[PBE] Pb4Zn2SeTe5 (Pm), +0.5% uniaxial strain along [100]: longest distance from Se to its first shell of neighbours = 3.180 Å, mean transverse strain = -0.117 %
[r2SCAN+D3(BJ)] W₄SeS₇ (Cm), biaxial ε∥ = -1%, (100) plane: longest distance from Se to its first shell of neighbours = 2.519 Å, strain normal to the (100) plane = 0.402 %
[PBEsol] Cd₅S₄Se (Imm2), under uniaxial strain of +1.2% in the [001] direction: longest distance from Se to its first shell of neighbours = 2.629 Å, mean transverse strain = -0.507 %
[r²SCAN] MgZn₂Se₃ (magnesium zinc selenide) (Imm2), under uniaxial strain of +1.5% in the [001] direction: longest distance from Se to its first shell of neighbours = 2.574 Å, mean transverse strain = -0.570 %
[PBEsol] Sn₆SSe₂Te₃ (C2/m), biaxial ε∥ = +2%, (001) plane: longest distance from Se to its first shell of neighbours = 3.005 Å, strain normal to the (001) plane = -2.254 %
[PBE] Pb₄S₃Se (Cmmm), biaxial ε∥ = -3%, (001) plane: longest distance from Se to its first shell of neighbours = 3.057 Å, strain normal to the (001) plane = 2.338 %
[r²SCAN] Ge₆Sn₂Se₇Te (Pm), biaxial ε∥ = +1.5%, (001) plane: longest distance from Se to its first shell of neighbours = 3.262 Å, strain normal to the (001) plane = -1.807 %
[rev-vdW-DF2] PtWSe₄ (platinum tungsten selenide) (P2/m), external pressure of 2 GPa: longest distance from Se to its first shell of neighbours = 2.579 Å, change in volume = -4.085 %
[PBEsol] TeSe5 (C2), +0.5% biaxial strain in the (010) plane: longest distance from Se to its first shell of neighbours = 2.665 Å, strain normal to the (010) plane = -0.505 %
[PBE+D3(BJ)] Mo4SeTe7 (Pm), -0.5% uniaxial strain along [100]: longest distance from Se to its first shell of neighbours = 2.523 Å, mean transverse strain = 0.176 %
[PBE] MgMnSe₂ (magnesium manganese selenide) (Cm), biaxial ε∥ = +1.5%, (001) plane: longest distance from Se to its first shell of neighbours = 2.620 Å, strain normal to the (001) plane = -1.817 %
[PBEsol] Tl₃AsSe₂S (Cm), external pressure of 2 GPa: longest distance from Se to its first shell of neighbours = 2.420 Å, change in volume = -6.408 %
[rVV10] Sn₂SSe (Pmn2₁), external pressure of 6 GPa: longest distance from Se to its first shell of neighbours = 2.800 Å, change in volume = -12.67 %
[PBE+D3(BJ)] ZrVS₂Se₂ (Pm), under uniaxial strain of +1% in the [001] direction: longest distance from Se to its first shell of neighbours = 2.678 Å, mean transverse strain = -0.226 %
[r2SCAN+D3(BJ)] Sb4SeTe5 (P1), -1% biaxial strain in the (010) plane: longest distance from Se to its first shell of neighbours = 2.839 Å, strain normal to the (010) plane = 0.725 %
[PBE] Cd₂ZnS₂Se (Imm2): longest distance from Se to its first shell of neighbours = 2.656 Å